* ordered Ga$_{0.5}$Al$_{0.5}$As (C2, no. 5): GGA-PBE ΔH$_{f}$ -0.4 eV atom⁻¹
* SrAu$_{2}$ (P6/mmm, no. 191): GGA-PBE ΔH$_{f}$ -0.7 eV atom⁻¹
* AgCu$_{2}$In (Pm, no. 6): GGA-PBE ΔH$_{f}$ 0.0 eV atom⁻¹
* HfZrSiTa (Pm, no. 6): rev-vdW-DF2 ΔH$_{f}$ -0.3 eV atom⁻¹
* CaMgGe (F-43m): GGA-PBEsol ΔH$_{f}$ -0.5 eV atom⁻¹
* GaAlNAs (P3m1, no. 156): DFT-LDA ΔH$_{f}$ -0.4 eV atom⁻¹
* Eu$_{2}$OSe (R$\bar{3}$m, no. 166): SevenNet-0 (machine-learned potential) ΔH$_{f}$ -2.3 eV atom⁻¹
* ZrMn$_{4}$Al$_{8}$ (I4/mmm, no. 139): DFT-LDA (remark: doubtful: it includes the strain energy of another functional's geometry) ΔH$_{f}$ -0.4 eV atom⁻¹
* Na4PtPd (R-3m): GGA-PBE (remark: doubtful: it includes the strain energy of another functional's geometry) ΔH$_{f}$ 0.1 eV atom⁻¹
* Hf$_{2}$VO$_{6}$ (P$\bar{3}$m1, no. 164): GGA-PBEsol ΔH$_{f}$ -3.0 eV atom⁻¹
* ordered Cd$_{0.5}$Zn$_{0.5}$Se$_{0.5}$Te$_{0.5}$ (R3m, no. 160): PBE+D3(BJ) ΔH$_{f}$ -0.6 eV atom⁻¹
* ordered Ta$_{2}$In$_{0.5}$Al$_{0.5}$C (P$\bar{6}$m2, no. 187): GGA-PBE ΔH$_{f}$ -0.5 eV atom⁻¹
* Cd6MgSeTe6 (Cm): r2SCAN meta-GGA ΔH$_{f}$ -0.7 eV atom⁻¹
* ordered Ga$_{0.5}$Al$_{0.5}$N (R3m, no. 160), R3m order with 38% unlike pairs: GGA-PBEsol ΔH$_{f}$ -1.0 eV atom⁻¹
* Rb2CoSe2 (Ibam): MACE-MPA-0 (machine-learned potential) (remark: not the ground state) ΔH$_{f}$ -0.7 eV atom⁻¹
* TeSnO$_{4}$ (Cmmm, no. 65): GGA-PBEsol ΔH$_{f}$ -1.3 eV atom⁻¹
* CoNi$_{3}$Ge$_{2}$Si$_{2}$ (P4mm, no. 99): GGA-PBEsol ΔH$_{f}$ -0.4 eV atom⁻¹
* In2NP (R-3m): PET-OMAD-S (machine-learned potential) ΔH$_{f}$ 0.2 eV atom⁻¹
* CuAsSe$_{2}$ (P$\bar{4}$m2, no. 115): PET-OMAD-S (machine-learned potential) ΔH$_{f}$ 0.0 eV atom⁻¹ [observed: CuAsSe2 (phase not stated): formation enthalpy = -73.8 kJ/mol (298 K, EMF)]
* Zr$_{2}$Au$_{2}$In (P4/mbm, no. 127): PET-OMat-S (machine-learned potential) ΔH$_{f}$ -0.5 eV atom⁻¹
* PbAl2ZrO6 (R32): GGA-PBEsol (remark: doubtful: it includes the strain energy of another functional's geometry) ΔH$_{f}$ -2.7 eV atom⁻¹
* Fe$_{3}$CoPt$_{4}$Ag$_{4}$ (Pmm2, no. 25): GGA-PBEsol (remark: doubtful: it includes the strain energy of another functional's geometry) ΔH$_{f}$ 0.1 eV atom⁻¹
* NbOsCo$_{3}$Cu$_{3}$ (P$\bar{4}$m2, no. 115): GGA-PBE (remark: doubtful: it includes the strain energy of another functional's geometry) ΔH$_{f}$ 0.3 eV atom⁻¹
* LiH$_{2}$N (Fddd, no. 70): PBE+D3(BJ) ΔH$_{f}$ -0.6 eV atom⁻¹ [observed: LiH2N (I-4): formation enthalpy = -179.6 kJ/mol]